Formula; Space group; System; observed; Functional; Result
wurtzite Si₀.₅Ge₀.₅; -; -2.25% uniaxial strain along [1-100]; -; PET-MAD-S 1.6 (machine-learned potential); lowest optical phonon at the zone centre (negative if imaginary) 82.04 cm⁻¹
Mn₂Ni₄CdSi; R3̄m, rhombohedral; -; -; SevenNet-l3i5 (machine-learned potential); lowest optical phonon at the zone centre (negative if imaginary) 84.08 cm⁻¹
MgF₂; P6₂22, hexagonal; -; "MgF2 (P42/mnm): size of the birefringence 0.012 (single crystal, at 589.3 nm); MgF2 (rutile, P42/mnm): electronic permittivity 1.9; MgF2 (tetragonal, P42/mnm): refractive index 1.38 (anisotropic)"; PBEsol; "lowest optical phonon at the zone centre (negative if imaginary) 14.84 cm⁻¹; mean electronic relative permittivity 1.507; long-wavelength refractive index (mean over directions) 1.228; birefringence (extraordinary less ordinary index) 0.002"
Au3Cu; Pm-3m; -; -; PBE; lowest optical phonon at the zone centre (negative if imaginary) 77.96 cm⁻¹
Al₂Ru; Fm3̄m, cubic; -; -; PET-OMat-S (machine-learned potential); lowest optical phonon at the zone centre (negative if imaginary) 252.7 cm⁻¹
Cd₂Bi₂O₇; C2/m, monoclinic; -; -; PBE; lowest optical phonon at the zone centre (negative if imaginary) -92.91 cm⁻¹
ordered Hg₀.₅Zn₀.₅Te; R3m, rhombohedral; +2.4% biaxial strain in the (11-20) plane; -; Stillinger-Weber (force field); lowest optical phonon at the zone centre (negative if imaginary) 46.22 cm⁻¹
B20 CoSi; P213; +1.6% biaxial strain in the (111) plane; -; GFN1-xTB (tight binding); lowest optical phonon at the zone centre (negative if imaginary) 155.7 cm⁻¹
Li₂LuInO₄; I4̄m2, tetragonal; -; -; SevenNet-l3i5 (machine-learned potential); lowest optical phonon at the zone centre (negative if imaginary) 78.18 cm⁻¹
ordered Ga₀.₅In₀.₅As₀.₅Sb₀.₅; Pmm2, orthorhombic; +1% uniaxial strain along [010]; -; PET-OMat-S (machine-learned potential); lowest optical phonon at the zone centre (negative if imaginary) 49.56 cm⁻¹
KCuTiN₂; P4̄m2, tetragonal; -; -; PBEsol; lowest optical phonon at the zone centre (negative if imaginary) 91.15 cm⁻¹
rutile SnO₂; P4₂/mnm, tetragonal; -; -; PW91; lowest optical phonon at the zone centre (negative if imaginary) 72.65 cm⁻¹